Computed values

r2SCAN-D4//ωB97X-D3(BJ) predicts that gaseous ZnBrI (name: bromoiodozinc) (remark: not checked against measurements) has an adiabatic ionization energy of 9.65 eV and an adiabatic electron affinity of 1.38 eV.
CCSD(T)//ωB97X-D3(BJ) gives gaseous BN (name: boron mononitride) an adiabatic ionization energy of 11.29 eV and an adiabatic electron affinity of 3.12 eV.
B2GP-PLYP-D3(BJ)//ωB97X-D3(BJ) gives gaseous MnCl(CO)4 (name: tetracarbonylchloromanganese) (remark: not checked against measurements) an adiabatic ionization energy of 8.47 eV.
CCSD(T)//ωB97X-D3(BJ) gives gaseous SiHFI (name: fluoroiodosilyl radical) an adiabatic ionization energy of 7.69 eV.
PBE0-D3(BJ)//ωB97X-D3(BJ) gives gaseous Cu(OMe)2 (name: dimethoxocopper) (remark: not checked against measurements; a ground state's spin is unsure) an adiabatic ionization energy of 8.62 eV.
B2GP-PLYP-D3(BJ)//ωB97X-D3(BJ) gives gaseous BMeBr (name: bromo(methyl)boron) an adiabatic ionization energy of 6.58 eV.
r2SCAN-D4//ωB97X-D3(BJ) gives gaseous EtCp (name: ethylcyclopentadienyl radical) (remark: a ground state's spin is unsure) an adiabatic ionization energy of 7.76 eV.
B2GP-PLYP-D3(BJ)//ωB97X-D3(BJ) predicts that gaseous Te(SH) (name: (sulfanyl)tellurium) (remark: not checked against measurements; a ground state's spin is unsure) has an adiabatic ionization energy of 8.47 eV.
PBE0-D3(BJ)//ωB97X-D3(BJ) gives gaseous CoI (name: cobalt monoiodide) (remark: not checked against measurements; an electronic state is unsure) an adiabatic ionization energy of 8.12 eV.
ωB97M-V//ωB97X-D3(BJ) predicts that gaseous TaF4(SMe2) (name: (dimethyl sulfide)tetrafluorotantalum) (remark: not checked against measurements) has an adiabatic ionization energy of 6.42 eV.
r2SCAN-D4//ωB97X-D3(BJ) gives gaseous GeCl3I (name: trichloroiodogermane) (remark: not checked against measurements) an adiabatic ionization energy of 9.76 eV and an adiabatic electron affinity of 2.42 eV.
ωB97M-V//ωB97X-D3(BJ) predicts that gaseous GeCp (name: (cyclopentadienyl)germanium) (remark: not checked against measurements) has an adiabatic ionization energy of 4.95 eV.
ωB97M-V//ωB97X-D3(BJ) predicts that gaseous GaCl(NMe2)2 (name: chlorobis(dimethylamido)gallium) (remark: not checked against measurements) has an adiabatic ionization energy of 7.81 eV, an adiabatic electron affinity of 0.62 eV and an anion vertical detachment energy of 1.96 eV.
r2SCAN-D4//ωB97X-D3(BJ) predicts that gaseous PtF6 (name: platinum hexafluoride) (remark: not checked against measurements) has an adiabatic ionization energy of 12.88 eV, a vertical electron affinity of 5.86 eV, an adiabatic electron affinity of 6.11 eV and an anion vertical detachment energy of 6.21 eV.
ωB97M-V//ωB97X-D3(BJ) gives gaseous Si(OMe)2(OPh) (name: dimethoxo(phenoxo)silicon) (remark: not checked against measurements) an adiabatic ionization energy of 6.04 eV.
ωB97M-V//ωB97X-D3(BJ) predicts that gaseous CH3CH2C(O)CH2 (remark: not checked against measurements) has an adiabatic ionization energy (the cation is rearranged) of 6.61 eV.
CCSD(T)//ωB97X-D3(BJ) gives gaseous GaH2Br (name: bromodihydridogallium) (remark: not checked against measurements) an adiabatic ionization energy of 10.19 eV, a vertical electron affinity of 0.29 eV, an adiabatic electron affinity of 0.80 eV and an anion vertical detachment energy of 1.76 eV.
B2GP-PLYP-D3(BJ)//ωB97X-D3(BJ) predicts that gaseous NiCl2(AsH3) (name: (arsine)dichloronickel) (remark: not checked against measurements; spin-contaminated) has an adiabatic ionization energy of 9.40 eV.
ωB97M-V//ωB97X-D3(BJ) gives gaseous TaF4(OH2) (name: aquatetrafluorotantalum) (remark: not checked against measurements) an adiabatic ionization energy of 6.64 eV.
PBE0-D3(BJ)//ωB97X-D3(BJ) gives gaseous PtBr (name: platinum monobromide) (remark: not checked against measurements) an adiabatic ionization energy of 9.24 eV.
r2SCAN-D4//ωB97X-D3(BJ) predicts that gaseous ReO2Me (name: methyldioxorhenium) (remark: not checked against measurements) has an adiabatic ionization energy of 8.70 eV, a vertical electron affinity of 1.35 eV, an adiabatic electron affinity of 1.99 eV and an anion vertical detachment energy of 2.22 eV.
CCSD(T)//ωB97X-D3(BJ) gives gaseous TiI3 (name: titanium triiodide) (remark: not checked against measurements; a large triples correction) an adiabatic ionization energy of 8.00 eV.
ωB97M-V//ωB97X-D3(BJ) gives gaseous NiClBr (name: bromochloronickel) (remark: not checked against measurements; a ground state's spin is unsure) an adiabatic ionization energy of 10.76 eV.
r2SCAN-D4//ωB97X-D3(BJ) predicts that gaseous CF3COMe (name: 1,1,1-trifluoroacetone) has an adiabatic ionization energy of 10.08 eV.
r2SCAN-D4//ωB97X-D3(BJ) predicts that gaseous MgF2 (name: magnesium difluoride) (remark: not checked against measurements) has an adiabatic ionization energy of 12.17 eV, a vertical electron affinity of 0.46 eV, an adiabatic electron affinity of 0.83 eV and an anion vertical detachment energy of 1.43 eV.
CCSD(T)//ωB97X-D3(BJ) gives gaseous GaEt (name: ethylgallium) (remark: not checked against measurements) an adiabatic ionization energy of 7.47 eV.
B2GP-PLYP-D3(BJ)//ωB97X-D3(BJ) predicts that gaseous Ta(NEtMe) (name: (ethylmethylamido)tantalum) (remark: not checked against measurements; spin-contaminated; a ground state's spin is unsure) has an adiabatic ionization energy (the cation is rearranged) of 6.39 eV.
B2GP-PLYP-D3(BJ)//ωB97X-D3(BJ) predicts that gaseous CFBr3 (name: tribromofluoromethane) (remark: not checked against measurements) has an adiabatic ionization energy (the cation is rearranged) of 10.26 eV, a vertical electron affinity of 0.39 eV, an adiabatic electron affinity of 1.38 eV and an anion vertical detachment energy of 2.80 eV.
PBE0-D3(BJ)//ωB97X-D3(BJ) gives gaseous AlH2(NH2) (name: amidodihydridoaluminium) (remark: not checked against measurements) an adiabatic ionization energy of 9.35 eV.
ωB97M-V//ωB97X-D3(BJ) predicts that gaseous C6H9 (SMILES [CH]1C=CCCC1) (remark: not checked against measurements) has an adiabatic ionization energy of 6.89 eV.
ωB97M-V//ωB97X-D3(BJ) predicts that gaseous YHEt (name: ethylhydridoyttrium) (remark: not checked against measurements) has an adiabatic ionization energy (the cation is rearranged) of 5.46 eV.
PBE0-D3(BJ)//ωB97X-D3(BJ) predicts that gaseous FeF(CO) (name: carbonylfluoroiron) (remark: not checked against measurements) has an adiabatic ionization energy of 8.04 eV, a vertical electron affinity of 1.03 eV, an adiabatic electron affinity of 1.21 eV and an anion vertical detachment energy of 1.36 eV.